{"formula": "rhombohedral Sr₇HfB₆O₁₈", "sg": "R3̄", "case": "Sr 3d core level, reference: strontium, in space group 225", "xc": "r2SCAN", "binding energy E_B (E_VBM = 0) [eV]": 131.53, "core-level binding energy shift [eV]": -2.67, "initial-state contribution to the core-level shift [eV]": -4.77, "screening contribution to the core-level shift [eV]": 2.10}
{"formula": "Zn2TiO4", "sg": "P4322", "case": "Zn 2p3/2 core level", "xc": "HSE06", "binding energy E_B (E_VBM = 0) [eV]": 1016.13}
{"formula": "double perovskite WCa₃O₆", "case": "Ca 2p core level, reference: calcium, in space group 225", "xc": "r2SCAN", "binding energy E_B (E_VBM = 0) [eV]": 343.74, "core-level binding energy shift [eV]": -2.46, "initial-state contribution to the core-level shift [eV]": -4.96, "screening contribution to the core-level shift [eV]": 2.50}
{"formula": "CsCeZnS3", "sg": "Cmcm", "case": "S 2p3/2 core level", "xc": "HSE06", "binding energy E_B (E_VBM = 0) [eV]": 159.84}
{"formula": "orthorhombic aluminum molybdenum oxide Al₂Mo₃O₁₂", "sg": "Pbcn", "case": "Al 2p core level, reference: aluminium, in space group 225", "xc": "r2SCAN", "binding energy E_B (E_VBM = 0) [eV]": 72.02, "core-level binding energy shift [eV]": -0.68, "initial-state contribution to the core-level shift [eV]": -3.02, "screening contribution to the core-level shift [eV]": 2.33}
{"formula": "2H delafossite AlCuO₂", "case": "O 1s core level", "xc": "HSE06", "binding energy E_B (E_VBM = 0) [eV]": 529.16}
{"formula": "Zn2SiO4", "sg": "I-42d", "case": "Zn 2p3/2 core level", "xc": "HSE06", "binding energy E_B (E_VBM = 0) [eV]": 1016.30}
{"formula": "rhombohedral Te₄O₉", "sg": "R3̄", "case": "Te 3d core level, reference: NiTe2, in space group 164", "xc": "r2SCAN", "binding energy E_B (E_VBM = 0) [eV]": 574.86, "core-level binding energy shift [eV]": 2.24, "initial-state contribution to the core-level shift [eV]": 0.30, "screening contribution to the core-level shift [eV]": 1.94}
{"formula": "tetragonal Sr₃SiO₅", "sg": "P4/ncc", "case": "Sr 3d core level, reference: strontium, in space group 225", "xc": "r2SCAN", "binding energy E_B (E_VBM = 0) [eV]": 131.81, "core-level binding energy shift [eV]": -2.39, "initial-state contribution to the core-level shift [eV]": -4.24, "screening contribution to the core-level shift [eV]": 1.85}
{"formula": "cubic ordered In₀.₈₇₅Al₀.₁₂₅Sb", "sg": "F4̄3m", "case": "Al 2p core level, reference: aluminium, in space group 225", "xc": "r2SCAN", "binding energy E_B (E_VBM = 0) [eV]": 73.22, "core-level binding energy shift [eV]": 0.52, "initial-state contribution to the core-level shift [eV]": 0.22, "screening contribution to the core-level shift [eV]": 0.30}
{"formula": "orthorhombic BaTeS₃", "sg": "Pnma", "case": "Te 3d core level, reference: NiTe2, in space group 164", "xc": "r2SCAN", "binding energy E_B (E_VBM = 0) [eV]": 574.35, "core-level binding energy shift [eV]": 1.73, "initial-state contribution to the core-level shift [eV]": 0.45, "screening contribution to the core-level shift [eV]": 1.28}
{"formula": "GdZrF7", "sg": "P21", "case": "Zr 3d5/2 core level", "xc": "HSE06", "binding energy E_B (E_VBM = 0) [eV]": 178.11}
{"formula": "NaBeSb", "sg": "P63/mmc", "case": "Be 1s core level, reference: beryllium, in space group 194", "xc": "r2SCAN", "binding energy E_B (E_VBM = 0) [eV]": 112.05, "core-level binding energy shift [eV]": 0.25, "initial-state contribution to the core-level shift [eV]": 0.19, "screening contribution to the core-level shift [eV]": 0.06}
{"formula": "monoclinic calcium vanadium oxide CaV₂O₆", "sg": "C2/m", "case": "V 2p core level, reference: vanadium, in space group 229", "xc": "r2SCAN", "binding energy E_B (E_VBM = 0) [eV]": 514.53, "core-level binding energy shift [eV]": 2.43, "initial-state contribution to the core-level shift [eV]": 0.37, "screening contribution to the core-level shift [eV]": 2.06}
{"formula": "orthorhombic bismuth gallium oxide Bi₂Ga₄O₉", "sg": "Pbam", "case": "Bi 4f core level, reference: bismuth, in space group 166", "xc": "r2SCAN", "binding energy E_B (E_VBM = 0) [eV]": 157.05, "core-level binding energy shift [eV]": 0.05, "initial-state contribution to the core-level shift [eV]": -1.40, "screening contribution to the core-level shift [eV]": 1.45}
{"formula": "pyrochlore Y2Ge2O7", "sg": "Fd-3m", "case": "Ge 3d5/2 core level", "xc": "HSE06", "binding energy E_B (E_VBM = 0) [eV]": 27.98}